DFT results

When Li₁₀Ni₄GeO₁₁ in P-1 is calculated with r2SCAN+U, the volume is 9.7 Å³/atom.
When Mo₂NiPt₃ in Pmma is calculated with r²SCAN, the volume is 14.4 Å³/atom.
We ran r2SCAN+rVV10 on Ba₆Si₂OS in C2/m and found that its volume is 34.0 Å³/atom.
We ran r2SCAN+rVV10 on ZnTiSb2O6 in R-3m and found that its volume is 13.3 Å³/atom.